| Compound | Space group | Method | Result |
|---|---|---|---|
| H6Mg3Pt | #36 | HSE06 | computed E_g (direct) 2.23 eV; computed E_g^SOC 1.83 eV; computed E_g^dir (with SOC) 2.19 eV |
| Cl6NaNiRh | #163 | r²SCAN+U | total magnetic moment per atom 0.22 Bohr magnetons per atom |
| Cr2O13Ti5 | #2 | r²SCAN+U | m*_DOS (electrons) 3.6 m_0; CB effective density of states at 300 K 1.7e+20 per cm³; energy separation to the next conduction band of the same spin 0.00 eV; m_h 27 m_0; valence band DOS mass 11 m_0; N_V (300 K) 8.8e+20 per cm³ |
| NiPt3Sc4 | #47 | r²SCAN | cell volume per atom 17.2 Å³/atom |
| HInO2 | #58 | r²SCAN | formation energy -1.56 eV atom⁻¹ |
| CH6Cl3PZn | #1 | r²SCAN+rVV10 | formation energy -0.60 eV atom⁻¹ |
| ScMg3Pd3 | R3m | r²SCAN | maximum ρλ over the transport axes 20.0 ×10⁻¹⁶ Ω m² |
| BaHMgSb | #156 | r²SCAN+rVV10 shifted to the HSE06 gap | n_∞ 2.80; electronic dielectric constant 7.82; optical constant n at 589 nm 3.23; long-wavelength refractive-index anisotropy 0.147; Δn at 589 nm 0.218; direct optical absorption onset E_onset at 1 μm⁻¹ 2.75 eV |